Calculated properties

formula  case  functional  remark  QTAIM atomic charge of Be in the ground state [e]
zincblende GaAs  V_As–Be_Ga pair, charge 0, atom: Be with 3 As at 2.21 Å, part of the defect  r²SCAN  the vacancy's electrons may be shared out unevenly  1.55